## YAl3N4 in #8, Mg_{i} center, ordered alloy, at the chemical-potential limit that minimizes the defect formation energy, μ_Mg = 0 eV referenced to the element
r²SCAN with HSE06 band edges results
remark: a lower state may be missing; not checked against measurements
formation energy with Fermi level at valence band top (charge +2): -3.36 eV
formation energy with Fermi level at valence band top (charge 0): 2.87 eV
formation energy with Fermi level in mid gap: 0.35 eV

## the gas-phase ion-pair formation e⁻ + AlMe(NH2)2 → Al(NH2)2⁺ + CH3⁻ + e⁻
B2GP-PLYP-D3(BJ)//ωB97X-D3(BJ) results
remark: not checked against measurements
thermochemical threshold energy at 0 K: 10.21 eV

## amorphous Si3N4 slab terminated by NH2 (4.3 nm⁻²) and NH (4.3 nm⁻²), surface Si atom (bonded to 4 N, and to F of the adsorbate; 1.7 Å below the adsorbate-free surface's top heavy atom) beside intact adsorbed WF6, θ = 0.86 nm⁻²
r²SCAN on r²SCAN+rVV10 geometries results
remark: one small patch, and a learned potential made the glass; the surface is metastable, as it has a lower form; partly dissociated, with a bond stretched by over 18%
Bader charge of Si (ground state): 3.09 e
Bader charge of Si (with the core hole, counting its charge): 2.97 e

## unimolecular decomposition of C2H4 to 2 CH2 in the gas phase, parent molecule: ethylene
r²SCAN-D4//ωB97X-D3(BJ) results
remark: not checked against measurements
bond dissociation energy at 0 K: 6.89 eV

## aqueous [TiF3(OH)2]⁻ ion, trigonal-bipyramidal geometry, singlet state
B3LYP-D4/C-PCM with no outer waters results
highest harmonic wavenumber: 3789 cm-1

## amorphous mixed oxide of indium, gallium and zinc in the atomic proportions 1:3:2, Zn atom (neighbours O at 1.94, 2.04 and 2.07 Å; H at 1.66 Å; nearest metal Ga at 2.83 Å; 1.66 Å from the defect) at an O vacancy holding one H (charge +1; as H on metal; the missing O was bonded to 1 In, 1 Ga and 1 Zn; nearest metals Zn at 1.8 Å, In at 2.2 Å, Ga at 2.7 Å, Zn at 3.3 Å and Zn at 3.7 Å)
LAK ΔSCF on r²SCAN geometries results
remark: not checked against measurements; a learned potential made the glass; without the cell's charged background, about 0.2 eV higher per unit of positive charge
core-level Zn 2p binding-energy shift (relative to its element's mean in the defect-free film): 0.16 eV

## SiCl3F(ads) on NiSi2(111) with Si termination
detailed balance with unit sticking on optB88-vdW//rev-vdW-DF2 results
remark: the same calculation in rev-vdW-DF2 missed its lab check on binding energies
log10 of the desorption rate constant in s⁻¹ (200 °C): 11.4
log10 of the desorption rate constant in s⁻¹ (300 °C): 12.1
log10 of the desorption rate constant in s⁻¹ (400 °C): 12.6

## amorphous mixed oxide of indium, gallium and zinc in the atomic proportions 2:3:1, In atom (bonded to 5 O at 2.07 to 2.21 Å), melt-quench model no. 1, without defects
r²SCAN results
remark: such values missed their lab check, which had only other elements; a learned potential made the glass
quadrupole coupling C_Q of ¹¹⁵In: -144 MHz
field-gradient asymmetry η: 0.87

## Mn at the Σ5 (310)[001] symmetric tilt grain boundary of Cu (fcc), substituted for Cu, areal solute concentration 1.24 atoms/nm²
PBEsol + Landauer transport results
remark: the same calculation in r2SCAN missed its lab check on pure metals' clean boundaries; the functionals differ widely on the added resistance; what a magnetic solute adds depends strongly on the functional; may not be converged
specific resistance of one spin channel alone (spin up): 0.304 fΩ m²
specific resistance of one spin channel alone (spin down): 0.421 fΩ m²

## isolated Ni adatom on Cl-terminated Si(100)-(2×1) (one Cl per dimer atom)
HSE06+D3(BJ)//r²SCAN+rVV10 results
remark: the same calculation in r2SCAN+rVV10 missed its lab check on metal adatoms; it lies within the top layers, so is no ordinary adatom
adsorption energy from the free atom (negative if bound): -3.127 eV

## InGaZnO4 in the amorphous phase, Zn atom (bonded to 4 O; 2.58 Å from the defect) at interstitial H (charge +1; as a hydroxyl; nearest metals Ga at 2.3 Å, Ga at 2.4 Å, Zn at 2.6 Å, Zn at 2.6 Å and Ga at 2.9 Å)
HSE06 on r²SCAN geometries results
remark: such values missed their lab check; a learned potential made the glass; the sign means little, as η is near 1
quadrupole coupling C_Q of ⁶⁷Zn: 19.4 MHz

## wurtzite Al0.75Sc0.25N with Y on 16.7% of the cation sites, (0001) film at +1% biaxial strain, one quasi-random Al28Sc12Y8N48 cell
r²SCAN+rVV10 results
density: 3.742 g/cm³
effective polar phonon frequency (perpendicular to c): 553 cm-1
effective polar phonon frequency (along c): 430 cm-1